Relaxed structures from a DFT study of MoCp(CO)2(NO) adsorbed on Mo(321) precovered with 10.8 H per nm²

They can include metastable forms and reference structures, such as a clean host or a free molecule. Learned potentials proposed many of the starting structures, and made any amorphous part.

A slab (C7H23Mo100NO3), relaxed in rev-vdW-DF2 with the first 45 atoms held:
134
Lattice="13.6343 0 0 -5.9991 12.2436 0 0 0 25" pbc="T T F"
Mo 0 0 6
Mo 2.363 1.36 6
Mo 4.727 2.721 6
Mo 7.09 4.081 6
Mo 9.453 5.442 6
Mo -1.818 6.802 6
Mo 0.545 8.162 6
Mo 2.909 9.523 6
Mo 5.272 10.883 6
Mo 9.271 0.291 6.841
Mo 11.635 1.652 6.841
Mo 0.364 3.012 6.841
Mo 2.727 4.373 6.841
Mo 5.09 5.733 6.841
Mo 7.453 7.093 6.841
Mo -3.818 8.454 6.841
Mo -1.454 9.814 6.841
Mo 0.909 11.175 6.841
Mo 4.908 0.583 7.683
Mo 7.272 1.943 7.683
Mo 9.635 3.304 7.683
Mo -1.636 4.664 7.683
Mo 0.727 6.025 7.683
Mo 3.09 7.385 7.683
Mo 5.454 8.745 7.683
Mo 7.817 10.106 7.683
Mo -3.454 11.466 7.683
Mo 0.545 0.875 8.525
Mo 2.909 2.235 8.525
Mo 5.272 3.595 8.525
Mo 7.635 4.956 8.525
Mo 9.998 6.316 8.525
Mo -1.272 7.677 8.525
Mo 1.091 9.037 8.525
Mo 3.454 10.397 8.525
Mo 5.817 11.758 8.525
Mo 9.817 1.166 9.366
Mo 12.18 2.526 9.366
Mo 0.909 3.887 9.366
Mo 3.272 5.247 9.366
Mo 5.636 6.608 9.366
Mo 7.999 7.968 9.366
Mo -3.272 9.328 9.366
Mo -0.909 10.689 9.366
Mo 1.454 12.049 9.366
Mo 3.09 0.11 10.17
Mo 5.484 1.48 10.194
Mo 7.832 2.841 10.221
Mo 10.19 4.193 10.245
Mo -1.092 5.547 10.223
Mo 1.27 6.897 10.216
Mo 3.621 8.262 10.206
Mo 5.979 9.624 10.176
Mo -5.281 10.994 10.178
Mo 12.371 0.416 11.037
Mo 5.869 4.517 11.041
Mo 1.11 1.782 11.093
Mo 3.485 3.154 11.056
Mo 8.22 5.874 11.084
Mo -3.06 7.227 11.069
Mo -0.708 8.575 11.061
Mo 1.647 9.933 11.052
Mo 4.023 11.289 11.067
Mo 8.032 0.687 11.917
Mo 10.373 2.026 11.893
Mo -0.893 3.404 11.936
Mo 1.444 4.758 11.915
Mo 3.834 6.12 11.882
Mo 6.196 7.527 11.91
Mo 8.55 8.868 11.879
Mo -2.729 10.216 11.898
Mo -0.347 11.553 11.897
Mo 3.747 0.935 12.607
Mo 4.149 9.091 12.696
Mo 6.556 10.492 12.679
Mo -4.703 11.872 12.698
Mo 6.06 2.364 12.752
Mo 8.427 3.725 12.807
Mo 10.807 5.049 12.765
Mo -0.521 6.399 12.779
Mo 1.825 7.726 12.764
Mo 4.015 4.04 13.465
Mo -2.508 8.073 13.536
Mo -0.153 9.419 13.519
Mo 2.166 10.743 13.546
Mo 12.873 1.249 13.553
Mo 6.356 5.435 13.551
Mo 8.738 6.798 13.564
Mo 4.569 12.082 13.638
Mo 1.895 2.42 13.665
Mo 6.045 0.167 14.306
Mo 8.522 1.404 14.29
H 5.704 3.715 14.267
H 8.069 5.083 14.285
Mo 1.99 5.554 14.32
H 10.444 6.334 14.287
Mo 4.312 6.953 14.329
H -0.81 7.665 14.306
Mo 6.544 8.397 14.325
H 1.542 9.027 14.304
Mo -4.609 9.768 14.287
H 3.86 10.329 14.283
Mo 10.86 2.871 14.424
Mo -2.342 11.083 14.434
Mo -0.326 4.014 14.464
C 7.499 11.343 14.536
C 3.139 0.856 14.716
H 6.667 1.906 14.652
H 8.924 3.207 14.677
O 6.214 10.826 14.773
H 2.768 3.735 14.88
N 0.376 2.197 14.98
H -0.581 10.575 15.018
H 6.098 6.555 15.07
H 8.287 8.131 15.121
H -2.938 9.292 15.12
H 1.821 12.015 15.079
H 10.198 1.092 15.154
H 5.015 8.36 15.4
Mo 1.161 0.377 15.535
O 4.261 0.647 15.503
H 0.643 5.208 15.591
H 3.02 6.515 15.614
O -1.825 3.746 15.772
H 8.52 10.163 17.362
C -5.019 11.244 17.439
H 6.477 11.936 17.403
H -2.796 11.555 17.54
C -3.799 11.974 17.537
C 7.534 12.179 17.482
C 1.875 1.116 17.642
C 0.455 1.236 17.618
H -0.109 2.166 17.634
H 2.589 1.934 17.705

A slab (C7H23Mo100NO3), relaxed in rev-vdW-DF2 with the first 45 atoms held:
134
Lattice="13.6343 0 0 -5.9991 12.2436 0 0 0 25" pbc="T T F"
Mo 0 0 6
Mo 2.363 1.36 6
Mo 4.727 2.721 6
Mo 7.09 4.081 6
Mo 9.453 5.442 6
Mo -1.818 6.802 6
Mo 0.545 8.162 6
Mo 2.909 9.523 6
Mo 5.272 10.883 6
Mo 9.271 0.291 6.841
Mo 11.635 1.652 6.841
Mo 0.364 3.012 6.841
Mo 2.727 4.373 6.841
Mo 5.09 5.733 6.841
Mo 7.453 7.093 6.841
Mo -3.818 8.454 6.841
Mo -1.454 9.814 6.841
Mo 0.909 11.175 6.841
Mo 4.908 0.583 7.683
Mo 7.272 1.943 7.683
Mo 9.635 3.304 7.683
Mo -1.636 4.664 7.683
Mo 0.727 6.025 7.683
Mo 3.09 7.385 7.683
Mo 5.454 8.745 7.683
Mo 7.817 10.106 7.683
Mo -3.454 11.466 7.683
Mo 0.545 0.875 8.525
Mo 2.909 2.235 8.525
Mo 5.272 3.595 8.525
Mo 7.635 4.956 8.525
Mo 9.998 6.316 8.525
Mo -1.272 7.677 8.525
Mo 1.091 9.037 8.525
Mo 3.454 10.397 8.525
Mo 5.817 11.758 8.525
Mo 9.817 1.166 9.366
Mo 12.18 2.526 9.366
Mo 0.909 3.887 9.366
Mo 3.272 5.247 9.366
Mo 5.636 6.608 9.366
Mo 7.999 7.968 9.366
Mo -3.272 9.328 9.366
Mo -0.909 10.689 9.366
Mo 1.454 12.049 9.366
Mo 3.079 0.113 10.176
Mo 5.473 1.476 10.188
Mo 7.846 2.834 10.235
Mo 10.201 4.189 10.247
Mo -1.094 5.554 10.227
Mo 1.27 6.906 10.222
Mo 3.617 8.262 10.207
Mo 5.978 9.613 10.17
Mo -5.281 10.985 10.18
Mo 12.367 0.394 11.003
Mo 5.867 4.515 11.04
Mo 1.099 1.778 11.1
Mo 3.465 3.152 11.074
Mo 8.218 5.856 11.084
Mo -3.063 7.221 11.072
Mo -0.708 8.59 11.058
Mo 1.63 9.95 11.059
Mo 4.013 11.299 11.063
Mo 8.034 0.689 11.898
Mo 10.419 2.048 11.948
Mo -0.847 3.407 11.931
Mo 1.454 4.775 11.901
Mo 3.839 6.112 11.893
Mo 6.19 7.505 11.91
Mo 8.554 8.851 11.869
Mo -2.723 10.225 11.897
Mo -0.372 11.578 11.887
Mo 3.688 0.958 12.633
Mo 6.066 2.326 12.744
Mo 4.129 9.098 12.691
Mo 6.546 10.454 12.677
Mo -4.704 11.849 12.689
Mo 8.439 3.683 12.806
Mo 10.792 5.059 12.822
Mo -0.514 6.448 12.792
Mo 1.842 7.759 12.774
Mo 12.868 1.066 13.511
Mo 3.984 3.993 13.457
Mo -2.511 8.109 13.537
Mo -0.151 9.482 13.534
Mo 2.145 10.818 13.516
Mo 6.35 5.385 13.606
Mo 8.689 6.787 13.566
Mo 4.482 12.033 13.586
Mo 1.72 2.46 13.771
H 5.732 3.586 14.212
Mo 6.088 0.341 14.312
Mo -0.328 4.347 14.332
H 8.094 5.01 14.316
Mo 1.985 5.56 14.324
H 10.41 6.454 14.285
Mo 4.366 6.884 14.346
H -0.795 7.736 14.296
Mo 6.556 8.373 14.279
H 1.533 9.067 14.305
Mo -4.596 9.743 14.271
H 3.783 10.28 14.305
Mo 8.54 1.506 14.354
Mo 10.98 2.824 14.391
Mo -2.317 11.088 14.433
C 7.47 11.247 14.545
C 3.091 0.867 14.729
H 11.247 4.656 14.699
H 11.328 0.978 14.805
O 6.222 10.669 14.799
H 2.708 3.705 14.891
N 0.15 2.008 15.069
H 8.279 8.079 15.119
H -2.932 9.296 15.119
H -0.64 10.509 15.095
H 5.59 5.748 15.271
O 4.242 0.682 15.488
H 5.168 8.14 15.512
Mo 1.153 0.252 15.578
H 7.267 1.048 15.648
H 9.583 2.469 15.635
H 3.057 6.466 15.623
H 0.719 5.246 15.652
O -0.783 2.857 15.767
H 8.133 10.064 17.316
H -2.936 10.94 17.442
C -5.182 11.099 17.426
C -3.828 11.561 17.481
H 6.504 12.214 17.528
C 7.592 12.228 17.555
C 2.143 0.731 17.663
C 0.783 1.142 17.702
H 3.014 1.38 17.703
H 0.424 2.165 17.783

A slab (C7H23Mo100NO3), relaxed in rev-vdW-DF2 with the first 45 atoms held:
134
Lattice="13.6343 0 0 -5.9991 12.2436 0 0 0 25" pbc="T T F"
Mo 0 0 6
Mo 2.363 1.36 6
Mo 4.727 2.721 6
Mo 7.09 4.081 6
Mo 9.453 5.442 6
Mo -1.818 6.802 6
Mo 0.545 8.162 6
Mo 2.909 9.523 6
Mo 5.272 10.883 6
Mo 9.271 0.291 6.841
Mo 11.635 1.652 6.841
Mo 0.364 3.012 6.841
Mo 2.727 4.373 6.841
Mo 5.09 5.733 6.841
Mo 7.453 7.093 6.841
Mo -3.818 8.454 6.841
Mo -1.454 9.814 6.841
Mo 0.909 11.175 6.841
Mo 4.908 0.583 7.683
Mo 7.272 1.943 7.683
Mo 9.635 3.304 7.683
Mo -1.636 4.664 7.683
Mo 0.727 6.025 7.683
Mo 3.09 7.385 7.683
Mo 5.454 8.745 7.683
Mo 7.817 10.106 7.683
Mo -3.454 11.466 7.683
Mo 0.545 0.875 8.525
Mo 2.909 2.235 8.525
Mo 5.272 3.595 8.525
Mo 7.635 4.956 8.525
Mo 9.998 6.316 8.525
Mo -1.272 7.677 8.525
Mo 1.091 9.037 8.525
Mo 3.454 10.397 8.525
Mo 5.817 11.758 8.525
Mo 9.817 1.166 9.366
Mo 12.18 2.526 9.366
Mo 0.909 3.887 9.366
Mo 3.272 5.247 9.366
Mo 5.636 6.608 9.366
Mo 7.999 7.968 9.366
Mo -3.272 9.328 9.366
Mo -0.909 10.689 9.366
Mo 1.454 12.049 9.366
Mo 3.088 0.111 10.174
Mo 5.48 1.483 10.197
Mo 7.849 2.84 10.238
Mo 10.202 4.188 10.249
Mo -1.1 5.558 10.231
Mo 1.269 6.91 10.205
Mo 3.629 8.268 10.214
Mo 5.983 9.61 10.179
Mo -5.271 10.979 10.178
Mo 12.378 0.403 11.011
Mo 5.86 4.509 11.048
Mo 4.016 11.297 11.048
Mo 1.1 1.773 11.109
Mo 3.471 3.151 11.063
Mo 8.222 5.861 11.067
Mo -3.064 7.224 11.066
Mo -0.713 8.596 11.059
Mo 1.651 9.947 11.053
Mo 8.029 0.702 11.916
Mo 10.436 2.052 11.949
Mo 1.46 4.781 11.868
Mo 3.825 6.125 11.888
Mo 6.193 7.496 11.907
Mo 8.551 8.856 11.898
Mo -2.708 10.218 11.9
Mo -0.356 11.581 11.913
Mo -0.826 3.424 11.957
Mo 3.693 0.976 12.639
Mo 1.84 7.779 12.746
Mo 4.188 9.113 12.745
Mo 6.543 10.452 12.651
Mo -4.681 11.81 12.678
Mo 6.046 2.357 12.768
Mo 8.44 3.715 12.804
Mo 10.799 5.083 12.805
Mo -0.493 6.463 12.773
Mo 3.966 4.031 13.464
Mo 6.358 5.382 13.536
Mo 8.729 6.763 13.527
Mo -0.14 9.447 13.542
Mo 2.164 10.77 13.544
Mo 4.53 12.055 13.505
Mo 12.898 0.956 13.554
Mo -2.523 8.17 13.572
Mo 1.702 2.485 13.718
Mo 6.047 0.22 14.302
Mo 8.589 1.458 14.31
H 5.657 3.683 14.263
Mo -0.259 4.351 14.254
H 8.064 5.047 14.291
Mo 2.017 5.595 14.3
H 10.45 6.444 14.26
Mo 4.311 6.947 14.326
H -0.816 7.724 14.312
H 1.553 9.047 14.322
H 3.871 10.367 14.316
Mo 11.005 2.801 14.371
Mo 6.567 8.296 14.38
Mo -4.679 9.756 14.357
Mo -2.346 11.044 14.419
H -2.249 4.641 14.629
C 7.391 11.232 14.575
C 3.132 0.85 14.715
H 6.736 1.939 14.665
H 9.146 3.221 14.708
H 2.651 3.741 14.882
N 0.182 1.986 15.035
H 8.42 7.938 15.004
H -0.581 10.588 15.024
H 1.833 12.066 15.043
H 10.327 1.1 15.082
H 6.071 6.498 15.076
H -2.986 9.312 15.216
H 5.007 8.323 15.419
O 7.019 10.139 15.38
O 4.274 0.656 15.477
Mo 1.224 0.274 15.568
H 3.021 6.528 15.643
O -0.771 2.868 15.678
H 8.686 10.049 17.378
H -2.591 11.384 17.405
C -4.823 11.126 17.456
C -3.58 11.828 17.471
C 2.14 0.976 17.617
H 2.876 1.775 17.627
H 6.698 11.865 17.581
C -5.871 12.082 17.59
C 0.727 1.129 17.689
H 0.188 2.071 17.755

A slab (C7H23Mo100NO3), relaxed in rev-vdW-DF2 with the first 45 atoms held:
134
Lattice="13.6343 0 0 -5.9991 12.2436 0 0 0 25" pbc="T T F"
Mo 0 0 6
Mo 2.363 1.36 6
Mo 4.727 2.721 6
Mo 7.09 4.081 6
Mo 9.453 5.442 6
Mo -1.818 6.802 6
Mo 0.545 8.162 6
Mo 2.909 9.523 6
Mo 5.272 10.883 6
Mo 9.271 0.291 6.841
Mo 11.635 1.652 6.841
Mo 0.364 3.012 6.841
Mo 2.727 4.373 6.841
Mo 5.09 5.733 6.841
Mo 7.453 7.093 6.841
Mo -3.818 8.454 6.841
Mo -1.454 9.814 6.841
Mo 0.909 11.175 6.841
Mo 4.908 0.583 7.683
Mo 7.272 1.943 7.683
Mo 9.635 3.304 7.683
Mo -1.636 4.664 7.683
Mo 0.727 6.025 7.683
Mo 3.09 7.385 7.683
Mo 5.454 8.745 7.683
Mo 7.817 10.106 7.683
Mo -3.454 11.466 7.683
Mo 0.545 0.875 8.525
Mo 2.909 2.235 8.525
Mo 5.272 3.595 8.525
Mo 7.635 4.956 8.525
Mo 9.998 6.316 8.525
Mo -1.272 7.677 8.525
Mo 1.091 9.037 8.525
Mo 3.454 10.397 8.525
Mo 5.817 11.758 8.525
Mo 9.817 1.166 9.366
Mo 12.18 2.526 9.366
Mo 0.909 3.887 9.366
Mo 3.272 5.247 9.366
Mo 5.636 6.608 9.366
Mo 7.999 7.968 9.366
Mo -3.272 9.328 9.366
Mo -0.909 10.689 9.366
Mo 1.454 12.049 9.366
Mo 3.081 0.111 10.175
Mo 5.472 1.477 10.188
Mo 7.848 2.835 10.238
Mo 10.203 4.19 10.25
Mo -1.093 5.553 10.23
Mo 1.264 6.908 10.218
Mo 3.612 8.265 10.2
Mo 5.974 9.611 10.171
Mo -5.279 10.985 10.179
Mo 12.364 0.392 11.005
Mo 1.098 1.778 11.1
Mo 3.465 3.153 11.069
Mo 5.865 4.522 11.052
Mo 8.224 5.862 11.079
Mo -3.06 7.223 11.075
Mo -0.706 8.59 11.06
Mo 1.63 9.951 11.07
Mo 4.009 11.309 11.06
Mo 8.032 0.696 11.895
Mo -0.848 3.408 11.933
Mo 1.454 4.772 11.916
Mo 3.823 6.108 11.874
Mo 6.181 7.516 11.896
Mo 8.547 8.852 11.871
Mo -2.716 10.223 11.901
Mo -0.367 11.575 11.903
Mo 10.426 2.052 11.951
Mo 3.681 0.96 12.629
Mo 1.832 7.767 12.745
Mo 4.145 9.099 12.697
Mo 6.539 10.457 12.679
Mo -4.707 11.84 12.68
Mo 6.052 2.329 12.761
Mo 8.443 3.673 12.806
Mo 10.793 5.062 12.826
Mo -0.513 6.456 12.794
Mo 12.867 1.051 13.513
Mo 4.004 3.995 13.45
Mo 6.345 5.375 13.522
Mo -2.51 8.112 13.531
Mo 2.143 10.798 13.52
Mo 8.675 6.766 13.562
Mo -0.14 9.538 13.602
Mo 4.466 12.03 13.592
Mo 1.71 2.452 13.754
Mo 6.065 0.384 14.305
H 5.714 3.612 14.258
Mo -0.313 4.355 14.338
H 8.06 5 14.296
H 10.405 6.442 14.276
Mo 4.344 6.946 14.321
H -0.774 7.756 14.279
Mo 6.558 8.325 14.287
Mo -4.611 9.738 14.271
H 3.775 10.25 14.321
Mo 8.551 1.525 14.352
Mo 10.996 2.819 14.398
Mo 1.997 5.564 14.35
Mo -2.34 11.068 14.435
C 7.448 11.24 14.539
H 2.257 7.412 14.601
C 3.098 0.853 14.721
H 11.279 4.654 14.696
H 11.336 0.973 14.806
H 1.269 9.733 14.82
O 6.205 10.655 14.805
H 2.646 3.722 14.851
N 0.162 1.992 15.063
H 8.294 8.043 15.111
H -2.973 9.276 15.127
H -0.858 10.245 15.217
O 4.25 0.665 15.489
Mo 1.158 0.223 15.571
H 7.259 1.097 15.633
H 9.604 2.462 15.646
H 3.416 5.899 15.601
H 5.344 7.881 15.641
H 0.694 5.309 15.662
O -0.766 2.849 15.758
H 8.248 9.999 17.298
C -5.118 11.048 17.408
H -2.867 11.002 17.431
C -3.789 11.576 17.473
H 6.514 12.065 17.509
C 7.599 12.133 17.542
C 2.11 0.742 17.66
C 0.731 1.084 17.699
H 2.948 1.433 17.708
H 0.321 2.088 17.784
